{"formula": "trigonal KPuVBr6", "sg": "P-31c", "xc": "r2SCAN+U", "centre of gravity of the occupied V 3d states with respect to the top of the valence band [eV]": -0.75, "electron occupation of the 4p subshell per bromine atom": 5.4, "centre of gravity of the occupied Br 4p states with respect to the top of the valence band [eV]": -2.69}
{"formula": "hexagonal Ba2Sr3As3", "sg": "P63/mcm", "xc": "r2SCAN+rVV10", "μ_0M [T]": 0.040, "spin polarization at the Fermi level [%]": 19}
{"formula": "tetragonal La2Mn2O3Se2", "sg": "I4/mmm", "xc": "r²SCAN", "average electron effective mass [m_0]": 1.10}
{"formula": "Mg2MnSbO6", "sg": "P1", "xc": "r2SCAN+U", "G [GPa]": 90.6, "Young modulus [GPa]": 230, "Poisson's ratio σ": 0.27, "ρ [g/cm³]": 5.03, "B [GPa]": 165, "elastic anisotropy (universal index)": 0.17}
{"formula": "Ba2AgAu3Sn4", "sg": "P-4m2", "case": "119Sn Mössbauer spectrum", "xc": "r²SCAN", "average isomer shift relative to CaSnO3 or SnO2 [mm/s]": 2.10}
{"formula": "orthorhombic Na2CuSe2", "sg": "Cmc21", "xc": "r²SCAN", "position of the reflectivity dip [nm]": 460, "reflectance at the dip minimum [%]": 5}
{"formula": "orthorhombic barium monoferrite (BaFe2O4)", "sg": "Cmc21", "xc": "r2SCAN+U", "splitting between the top valence band and the next same-spin band [eV]": 0.00}
{"formula": "orthorhombic Zr6Fe2Ag", "sg": "Immm", "xc": "r²SCAN", "maximum spin moment within an atomic sphere [Bohr magnetons]": 1.67}